First-principles data

1. TiI4 adsorbed on bare anatase TiO2(101), coverage 0.86 per nm², intact: RPBE-D3//r2SCAN+rVV10 (remark: not checked against measurements) adsorption energy (negative if bound) -1.37 eV
2. AlFI2 adsorbed on the Al/Ir-terminated IrAl(110) surface: optB88-vdW//rev-vdW-DF2 (remark: the same calculation in rev-vdW-DF2 missed its lab check; some starts fell apart, so it may be short-lived) adsorption energy (negative if bound) -3.09 eV, formation energy (against Al(s), HF(g), HI(g) and H2(g)) -6.40 eV
3. adsorbed HCOOH on Si(110):H with every surface Si site bearing one H, non-dissociative adsorption, θ = 0.80 nm⁻²: RPBE-D3//r2SCAN+rVV10 (remark: not checked against measurements; at best metastable, as a reacted form is lower in r2SCAN+rVV10) adsorption energy (negative if bound) -0.19 eV
4. ClF3 adsorbed on Si0.5Ge0.5(100), with OH on each dimer's Si and H on its Ge, on alternate sides of the row, coverage 0.82 per nm², intact: r2SCAN+rVV10 (remark: not checked against measurements; one random arrangement of the alloy; at best metastable, as a reacted form is lower in r2SCAN+rVV10) adsorption energy (negative if bound) -0.85 eV
5. O3 on Ni(111): optB88-vdW//rev-vdW-DF2 (remark: the same calculation in rev-vdW-DF2 missed its lab check; a stray imaginary mode, so a lower structure may lie near; some starts fell apart, so it may be short-lived) adsorption energy (negative if bound) -3.07 eV, formation energy (against H2O(g) and H2(g)) 5.45 eV
6. hexafluoroacetylacetone (enol) adsorbed on Ge(100)-(2×1), with one Cl on each dimer atom, coverage 0.78 per nm², intact: RPBE-D3//r2SCAN+rVV10 (remark: not checked against measurements) adsorption energy (negative if bound) -0.28 eV
7. molecularly adsorbed H(acac) on Ru(10-15), Hacac: acetylacetone (enol): optB88-vdW//rev-vdW-DF2 (remark: the same calculation in rev-vdW-DF2 missed its lab check) adsorption energy (negative if bound) -2.43 eV, formation energy (against CH4(g), H2O(g) and H2(g)) 2.79 eV
8. N2 adsorbed on Rh(111) with a precoverage of 4.0 NH nm⁻², slab area 1.01 × 10⁻¹⁴ cm² per cell: rev-vdW-DF2 (remark: this method missed its lab check on clean surfaces) adsorption energy (negative if bound) -0.56 eV, change in adsorption energy from the clean surface (positive if weaker) 0.07 eV
9. Al(MeCp)(CH3)2 adsorbed on Al/Sc-terminated Al3Sc(111): RPBE//rev-vdW-DF2 (remark: the same calculation in rev-vdW-DF2 missed its lab check; some starts fell apart, so it may be short-lived) adsorption energy (negative if bound) -0.03 eV, formation energy (against Al(s), CH4(g) and H2(g)) 8.56 eV
10. SiH4 adsorbed on the ScSi (010) face terminated by scandium and silicon (c axis shortest, b axis longest): RPBE//rev-vdW-DF2 (remark: the same calculation in rev-vdW-DF2 missed its lab check) adsorption energy (negative if bound) -0.63 eV
11. CH3OH on Mo(111): optB88-vdW//rev-vdW-DF2 (remark: the same calculation in rev-vdW-DF2 missed its lab check) adsorption energy (negative if bound) -0.93 eV, formation energy (against CH4(g), H2O(g) and H2(g)) 0.22 eV
12. SiH2(NEt2)2 adsorbed on fluorinated α-Al2O3(0001), with 15.3 bridging F per nm², non-dissociative adsorption, θ = 0.73 nm⁻²: RPBE-D3//r2SCAN+rVV10 (remark: not checked against measurements) adsorption energy (negative if bound) -0.57 eV
13. SiH2I2 on the Mo/Si-terminated (110) surface of tetragonal MoSi2: optB88-vdW//rev-vdW-DF2 (remark: the same calculation in rev-vdW-DF2 missed its lab check) adsorption energy (negative if bound) -2.70 eV, formation energy (against HI(g), SiH4(g) and H2(g)) -4.07 eV
14. TaI3 adsorbed on Al-terminated Al3Ta(110): RPBE//rev-vdW-DF2 (remark: the same calculation in rev-vdW-DF2 missed its lab check) adsorption energy (negative if bound) -3.27 eV, formation energy (against Ta(s), HI(g) and H2(g)) -3.26 eV
15. InMe3 adsorbed on dried amorphous SiO2, with strained, exposed Si and 1.4 free OH per nm², non-dissociative adsorption, θ = 0.69 nm⁻²: RPBE-D3//r2SCAN+rVV10 (remark: the same calculation in r2SCAN+rVV10 missed its lab check; one small patch, and a learned potential made the glass; the surface is metastable, as it has a lower form; at best metastable, as a reacted form is lower in r2SCAN+rVV10) adsorption energy (negative if bound) -0.74 eV
16. dicobalt hexacarbonyl tert-butylacetylene adsorbed on Ir(111), with a quarter layer of O in fcc hollows (2×2), non-dissociative adsorption, θ = 0.98 nm⁻²: r2SCAN+rVV10 (remark: not checked against measurements; at best metastable, as a reacted form is lower in r2SCAN+rVV10) adsorption energy (negative if bound) -1.56 eV
17. enol of 2,4-pentanedione on the clean copper (100) surface, non-dissociative adsorption, θ = 0.99 nm⁻²: r2SCAN+rVV10 (remark: this method missed its lab check) adsorption energy (negative if bound) -0.95 eV
18. AlMe2Cl adsorbed on β-Si3N4(0001) with 6.0 OH and 6.0 NH per nm², coverage 0.67 per nm², intact: HSE06-D3//r2SCAN+rVV10 (remark: not checked against measurements; counts from the monomer, though the vapour can be largely dimers; the surface is metastable, as it has a lower form; a bond of the surface opens) adsorption energy (negative if bound) -1.65 eV
19. CO2 adsorbed on hydroxylated monoclinic HfO2(-111), with 2.3 terminal OH, 2.3 bridging OH and 2.3 H2O per nm², coverage 0.76 per nm², intact: ωB97M-V//r2SCAN+rVV10 (remark: not checked against measurements) adsorption energy (negative if bound) -0.79 eV
20. adsorbed C2H2 on clean NiAl(110), non-dissociative adsorption, θ = 1.08 nm⁻²: rev-vdW-DF2 (remark: the same calculation in r2SCAN+rVV10 missed its lab check) adsorption energy (negative if bound) -2.15 eV
21. AlH(CH3)2 adsorbate on the aluminum-terminated (001) face of θ-CuAl2: RPBE//rev-vdW-DF2 (remark: the same calculation in rev-vdW-DF2 missed its lab check) adsorption energy (negative if bound) -0.97 eV, formation energy (against Al(s), CH4(g) and H2(g)) 0.84 eV
22. NEt3 adsorbed on TiN(111), with a full layer of O in the places of the next N, and H on one O in three, non-dissociative adsorption, θ = 1.08 nm⁻²: vdW-DF2 (remark: not checked against measurements; an idealized termination; at best metastable, as a reacted form is lower in r2SCAN+rVV10) adsorption energy (negative if bound) -0.53 eV
23. HCN adsorbed on Ni/Si-terminated NiSi(111): r2SCAN+rVV10//rev-vdW-DF2 (remark: the same calculation in rev-vdW-DF2 missed its lab check) adsorption energy (negative if bound) -2.41 eV, formation energy (against CH4(g), NH3(g) and H2(g)) 1.17 eV
24. N* on clean Al(111), adsorbate loading of 0.91 per nm²: r2SCAN+rVV10 (remark: this method missed its lab check) adsorption energy (negative if bound) -6.30 eV, adsorption energy (against half a free N2 molecule) -1.50 eV